We ran TASK on trigonal Sn3TaSSe7 (P3m1) and found that its average DOS within approximately ±0.4 eV of the Fermi level is 0.193 states/eV per atom.

When In substituting for Si (4-fold site) in La2Pt4AlSi3 (C222) (1 in 9) is calculated with r2SCAN, the average DOS within approximately ±0.4 eV of the Fermi level is 0.502 states/eV per atom.

We ran rev-vdW-DF2 on the (001) face of tetragonal Cu4Pd4Pt (I4/mmm) (d_slab = 7.4 Å) and found that its vacuum work function is 5.20 eV.

We ran vdW-DF-cx on tetragonal ordered Cs0.5Rb0.5Sn2Br5 (I422) and found that its reciprocal of the direction-averaged inverse hole effective mass is 1.520 m0 and its energy relative to the composition-weighted average of RbSn2Br5 and CsSn2Br5 in their I4/mcm forms is 0.639 meV per atom.